Calculated properties

Co2FeAl (P4/mmm), (001) surface, ending in Co over Fe | r2SCAN | work function: 4.08 eV
BaMg$_2$Si$_2$ (101) (I4/mmm), Mg termination above Si | r2SCAN | work function: 3.77 eV